Simulation summary

r2SCAN predicts that Ga-doped Ag Σ5 (210)[001] symmetric tilt grain boundary (fcc) (interstitial site of lowest energy, 1 impurity atom per 0.75 nm²) (remark: this method missed its lab check) has a segregation energy relative to a substitutional site in bulk Ag (negative = favorable segregation) of -0.10 eV.